PBE0-D3(BJ) predicts that gaseous Rh(EtCp)(cod) (cod: 1,5-cyclooctadiene) has a shortest Rh-C distance from centre to ligand of 2.096 angstrom, a longest Rh-C bond length from the central atom to a ligand of 2.284 angstrom, an IAO charge on the central Rh of 0.72 e and a partial atomic charge of the central Rh by Bader partitioning of 0.48 e.
ωB97X-D3(BJ) predicts that gaseous RhCp(SMe2) (name: (cyclopentadienyl)(dimethyl sulfide)rhodium) (remark: a ground state's spin is unsure) has a shortest distance from the central rhodium atom to a ligand carbon atom of 2.235 angstrom, a maximum Rh–C distance (central atom to ligand) of 2.321 angstrom, a R_Rh–S of 2.319 angstrom and a Cnt–Rh–S angle (Cnt = cyclopentadienyl centroid) of 142 deg.
ωB97X-D3(BJ) predicts that gaseous Rh(MeCp)(cod)⁻ (doublet, anion of: (1,5-cyclooctadiene)(methylcyclopentadienyl)rhodium) (remark: the ion is at best metastable) has a shortest distance from the central rhodium atom to a ligand carbon atom of 2.117 angstrom, a maximum Rh–C distance (central atom to ligand) of 2.683 angstrom and a MeCp-Rh-cod angle of 179 degrees.
ωB97X-D3(BJ) predicts that gaseous RhCp(CNMe)⁻ (doublet, anion of: (cyclopentadienyl)(methyl isocyanide)rhodium) has a shortest distance from the central rhodium atom to a ligand carbon atom of 1.811 angstrom, a maximum Rh–C distance (central atom to ligand) of 2.361 angstrom and an angle between the Rh–C bond and the Rh–Cp centroid vector of 154 deg.